Calculated properties

## monoclinic YP2O6F [C2/m, #12]
r²SCAN results
total magnetic moment per atom: 0.00 μ_B/atom